Computed values

r2SCAN+U gives CaSnVF$_6$ [P-31c] a m$_e$* (∥ ab) of 0.99 mₑ and a conduction-band effective mass along c of 0.70 mₑ.
r2SCAN+rVV10 gives BaReCl6 [R-3] a m$_e$* (∥ ab) of 4.8 mₑ and a conduction-band effective mass along c of 3.5 mₑ.
r2SCAN+rVV10 predicts that UPdBa₂S₆ [C2/m] has a conduction-band effective mass along c of 2.8 mₑ and an electron effective mass along b of 3.2 mₑ.
r2SCAN+rVV10 predicts that RbK₃Ag₂Bi₂ [Pm, no. 6] has an electron effective mass at 9° from [10−1] of 0.33 mₑ and a conduction-band effective mass normal to that direction of 0.21 mₑ.
DFT (r2SCAN) predicts that Bi25O38 [P1] has an electron effective mass at 9° from [1−10] of 13 mₑ and an electron effective mass at 10° from [110] of 41 mₑ.
DFT (r2SCAN) predicts that NaCdZn$_2$F$_7$ [Imma] has an electron effective mass along b of 0.49 mₑ, an electron effective mass along [100] of 0.51 mₑ and a conduction-band effective mass along c of 0.53 mₑ.
DFT (r2SCAN) predicts that EuGaTeO6 [P312] has a m$_e$* (∥ ab) of 11 mₑ and a conduction-band effective mass along c of 8.8 mₑ.
DFT (r2SCAN) gives SrB$_2$TeO$_6$ [R-3] a m$_e$* (∥ ab) of 0.79 mₑ and a conduction-band effective mass along c of 1.8 mₑ.